Formula, Symmetry, System, Functional, Remark, Result, experiment
InPO₄, "Pnma, No. 62", face: (1 2 1), a search for surface states (r2SCAN), may differ on a face or cut of like energy, computed energy range of the band gap covered by surface states 0.92 eV; computed extent of occupied surface states into the band gap 0.57 eV; computed in-gap extent of unoccupied surface states below the bulk CBM 0.35 eV, -
TiRe₂, "I4/mmm, No. 139", -, DFT-r2SCAN, -, shear modulus of elasticity 142 GPa; elastic modulus 367 GPa, -
cotunnite HfO₂, -, -, DFT-r2SCAN, -, bulk modulus K 251 GPa, bulk modulus 340 GPa (PbCl2 type)
α-BaHf(PO₄)₂, -, -, DFT-r2SCAN, -, magnetization M 0.00 μB/atom, -
Nb₅Ge₄, "Pnma, No. 62", -, DFT-r2SCAN, -, E_f -0.45 eV/atom, -
Nb3MoBS4, I4/mcm, (310) surface, DFT-r2SCAN, -, workfunction 5.46 eV, -
Ni₉Si₂As, "P-3m1, No. 164", -, DFT-r2SCAN, -, E_f -0.33 eV/atom, -
CaGeAs, Cmcm, -, r2SCAN+rVV10, -, E_f -0.69 eV/atom, -
In₂O₃, "C2/m, No. 12", -, DFT-r2SCAN, -, E_f -1.76 eV/atom, "In2O3 (cubic, Ia-3): formation enthalpy -1.919 eV/atom (298.15 K)"
BaSc31S32, P4/mmm, -, DFT-r2SCAN, -, magnetization M 0.00 μB/atom, -
RhCdSn, F-43m, -, DFT-r2SCAN, -, magnetization M 0.00 μB/atom, -
ScNi₄Si, "Cmmm, No. 65", "(111) facet, spin-unpolarized", DFT-PBEsol, -, γ_surf 2.36 J m-2, -
Li₂Ca₉PbNi₄Si₈O₃₂, "P1, No. 1", -, DFT-r2SCAN, -, average volume per atom 12.4 Å³ per atom, -
RbTaNb2O8, Cmcm, -, r2SCAN+rVV10, -, computed bandgap energy 3.18 eV, -
TlBa₂TaNb₂O₁₀, "Cmcm, No. 63", -, DFT-r2SCAN, -, E_f -2.89 eV/atom, -
AcZr2N3, P63mc, -, DFT-r2SCAN, -, bulk modulus K 195 GPa, -